First-principles data

NaMo3S3 (space group P63/m), (0001) surface, 11.1 Å film by LDA -> work function 4.8 eV
RuMn$_2$Ge(100) surface (space group Ama2), 4.1 Å thick by RPBE -> work function 4.4 eV